Calculated properties

* antipolar o-ZrO2 (001) film (Pbca, freestanding, 6 cation layers thick), indexed with a = 10.1 Å, b = 5.3 Å, c = 5.1 Å, no adsorbates, Gd-doped in the first cation layer, 2 Gd on Zr sites and 1 O vacancy per 53 Å² cell: LDA on r²SCAN+rVV10 geometries (remark: the same calculation in r2SCAN+rVV10 missed its lab check; includes a lasting rearrangement of the host; the doped film is only metastable with the dopants in the middle; includes a rearrangement of a face with the dopants in the middle) segregation energy relative to the film center (negative if favorable) -0.616 eV per Gd